Calculated properties

[GW (G0W0@HSE06)] TlBiS2 (R3m, #160): theoretical band gap = 1.22 eV; vs measured: TlBiS2 (R-3m): band gap = 0.4 eV
[PBEsol] LaAg2InO4 (P-3m1, #164): theoretical band gap = 0.48 eV
[HSE06] CsK2Au3 (P4/mmm, #123): theoretical band gap = 0.00 eV
[HSE06] Nb4C3N (P4/mmm, #123), in the Hf4C3N lattice: theoretical band gap = 0.00 eV
[HSEsol] IrNi2ZnB (P4/mmm, #123): theoretical band gap = 0.00 eV
[optB88-vdW] Sc4Al3 (P6/mmm, #191): theoretical band gap = 0.00 eV
[HSE06] Rb2LiBi (Cmcm, #63), +2% (001) biaxial strain: theoretical band gap = 0.73 eV
[HSE06] YPd2Al (P6_3/mmc, #194), at 9 GPa: theoretical band gap = 0.00 eV
[optPBE-vdW] SrHfO3 (Cmcm, #63), +1.5% (010) biaxial strain: theoretical band gap = 3.92 eV; vs measured: unstrained SrHfO3 (cubic perovskite, Pm-3m): band gap = 6.1 eV
[PBEsol+DMFT] Mo6PtAg (Pm-3, #200): theoretical band gap = 0.00 eV
[HSE06] CdZnSeTe (I212121), at 8 GPa: theoretical band gap = 1.88 eV
[r²SCANh] Li2MgZnH6 (R3, #146), at 6 GPa: theoretical band gap = 3.96 eV
[HSE06] Pb2Zn2SSe3 (R3m, #160): theoretical band gap = 1.03 eV
[PBEsol+DMFT] InCrO2 (R-3m, #166), +0.5% (11-20) biaxial strain: theoretical band gap = 0.00 eV
[HSE06@PBE] InGaF6 (R-3, #148): theoretical band gap = 6.83 eV
[r2SCAN] YSO (Cmce, #64), in the LaSO lattice: theoretical band gap = 1.49 eV